Computed values

Within r2SCAN with semicore states, a Ga atom (bonded to 4 O at 1.82 to 1.88 Å) (the highest in coupling of 4 such) in gallium zinc oxide (amorphous, 2 Ga per 1 Zn) (quenched structure 3, no defects) (remark: such values missed their lab check; a learned potential made the glass) is found to have a quadrupole coupling C_Q of ⁷¹Ga of 20.2 MHz.
A Ga atom (bonded to 4 O at 1.83 to 1.89 Å) in gallium zinc oxide (amorphous, 1 Ga per 1 Zn) (quenched structure 6, no defects) was studied in LAK on r2SCAN geometries (remark: such values missed their lab check; a learned potential made the glass), where its quadrupole coupling C_Q of ⁷¹Ga equals 18.7 MHz.
A Ga atom (bonded to 4 O; to 5 O without the defect; 2.92 Å from the defect) at an O vacancy (charge 0; the missing O was bonded to 3 Ga; nearest metals Ga at 1.5 Å, In at 2.2 Å, Ga at 2.8 Å, Ga at 2.9 Å and Ga at 3.4 Å) in indium gallium oxide (amorphous, 1 In per 2 Ga) was studied in HSE06 on r2SCAN geometries (remark: such values missed their lab check; a learned potential made the glass), where its quadrupole coupling C_Q of ⁷¹Ga equals -27.2 MHz.
Within LAK on r2SCAN geometries, a Ga atom (bonded to 4 O; 3.58 Å from the defect) at an O vacancy (charge 0; the missing O was bonded to 2 In and 2 Ga; nearest metals Ga at 1.7 Å, In at 1.9 Å, Ga at 2.6 Å, In at 2.7 Å and Ga at 3.6 Å) in amorphous In-Ga-Zn oxide (In:Ga:Zn = 2:3:1) (remark: such values missed their lab check; a learned potential made the glass) is found to have a quadrupole coupling C_Q of ⁷¹Ga of 8.6 MHz.
Within HSE06 on r2SCAN geometries, a Ga atom (bonded to 4 O; 3.92 Å from the defect) at interstitial H (charge -1; as H on metal; nearest metals Ga at 1.7 Å, Ga at 1.8 Å, Ga at 2.7 Å, Ga at 3.2 Å and Ga at 3.2 Å) in amorphous In-Ga oxide (In:Ga = 1:5) (remark: such values missed their lab check; a learned potential made the glass; usually not the lowest form at this charge) is found to have a quadrupole coupling C_Q of ⁷¹Ga of -19.9 MHz.
A Ga atom (bonded to 5 O; 3.02 Å from the defect) at an O vacancy holding two H (charge 0; as two H on metals; the missing O was bonded to 3 In and 1 Zn; nearest metals Zn at 2.3 Å, In at 2.3 Å, In at 2.4 Å, In at 2.5 Å and In at 3.0 Å) in amorphous 1:3:6 indium-gallium-zinc oxide was studied in r²SCAN (remark: such values missed their lab check; a learned potential made the glass), where its quadrupole coupling C_Q of ⁷¹Ga equals -18.6 MHz and its field-gradient asymmetry η equals 0.78.
Within r²SCAN, a Ga atom (bonded to 5 O; 3.22 Å from the defect) at an O vacancy with one H 3.5 Å away (charge -1; as H on metal; the missing O was bonded to 1 In and 2 Ga; the metals nearest to the vacant site are In at 1.5 Å, Ga at 1.7 Å, In at 2.6 Å, Ga at 2.9 Å and Ga at 3.2 Å) in amorphous 1:2:1 indium-gallium-zinc oxide (remark: such values missed their lab check; a learned potential made the glass; metals trap two of the electrons, and in HSE06 such forms are almost never as stable as charge +1) is found to have a quadrupole coupling C_Q of ⁷¹Ga of 6.1 MHz and a field-gradient asymmetry η of 0.28.
A Ga atom (bonded to 4 O at 1.82 to 1.83 Å) in amorphous 3:2:1 indium-gallium-zinc oxide (quenched structure 5, no defects) was studied in r2SCAN with semicore states (remark: such values missed their lab check; a learned potential made the glass), where its quadrupole coupling C_Q of ⁷¹Ga equals 8.6 MHz.